When CoMnF4 in P4/mmm is calculated with r2SCAN+U, the largest atomic magnetic moment is 4.37 μB, the spontaneous magnetization is 0.36 T and the E(lowest non-FM order) − E(FM) is -14 meV per magnetic atom. When Li7NbTe2 in P4/nmm is calculated with DFT (r2SCAN), the largest atomic magnetic moment is 0.22 μB, the spontaneous magnetization is 0.00 T, the modulus of the electron spin polarization P(E_F) is 0.0 % and the E(lowest non-FM order) − E(FM) is -13 meV per magnetic atom. When Cr4AlB4 in Immm is calculated with DFT (r2SCAN), the largest atomic magnetic moment is 0.63 μB, the spontaneous magnetization is 0.00 T, the modulus of the electron spin polarization P(E_F) is 0.0 % and the E(lowest non-FM order) − E(FM) is -5 meV per magnetic atom. We ran DFT (r2SCAN) on Mn2FeB4 in Immm and found that its largest atomic magnetic moment is 2.50 μB, its spontaneous magnetization is 1.48 T, its modulus of the electron spin polarization P(E_F) is 14 % and its E(lowest non-FM order) − E(FM) is 76 meV per magnetic atom. We ran DFT (r2SCAN) on ScNbMo2Ga in P4/nmm (remark: the magnetic order is undecided) and found that its largest atomic magnetic moment is 0.41 μB, its spontaneous magnetization is 0.00 T, its modulus of the electron spin polarization P(E_F) is 0.0 % and its E(lowest non-FM order) − E(FM) is -1 meV per magnetic atom. We ran DFT (r2SCAN) on Pa2V3Os in R-3m (remark: the magnetic order is undecided) and found that its largest atomic magnetic moment is 0.35 μB, its spontaneous magnetization is 0.00 T, its modulus of the electron spin polarization P(E_F) is 0.0 % and its E(lowest non-FM order) − E(FM) is -1 meV per magnetic atom. When YZrSb in I4/mmm is calculated with DFT (r2SCAN), the largest atomic magnetic moment is 0.10 μB, the spontaneous magnetization is 0.06 T, the modulus of the electron spin polarization P(E_F) is 26 % and the E(lowest non-FM order) − E(FM) is 1 meV per magnetic atom. When Li2CoSi in F-43m is calculated with DFT (r2SCAN), the largest atomic magnetic moment is 0.98 μB, the spontaneous magnetization is 0.00 T, the modulus of the electron spin polarization P(E_F) is 0.0 % and the E(lowest non-FM order) − E(FM) is -17 meV per magnetic atom. When LuYCo4 in F-43m is calculated with DFT (r2SCAN), the largest atomic magnetic moment is 1.47 μB, the spontaneous magnetization is 0.53 T, the modulus of the electron spin polarization P(E_F) is 70 % and the E(lowest non-FM order) − E(FM) is 50 meV per magnetic atom. We ran DFT (r2SCAN) on UFeB2 in Pnma and found that its largest atomic magnetic moment is 1.53 μB, its spontaneous magnetization is 0.38 T and its modulus of the electron spin polarization P(E_F) is 46 %. We ran r2SCAN+U on Zn2CoMoO6 in R3 and found that its largest atomic magnetic moment is 2.57 μB, its spontaneous magnetization is 0.00 T and its E(lowest non-FM order) − E(FM) is -5 meV per magnetic atom. When Fe2Ga2S5 in P-3m1 is calculated with r2SCAN+rVV10, the largest atomic magnetic moment is 3.35 μB and the spontaneous magnetization is 0.00 T.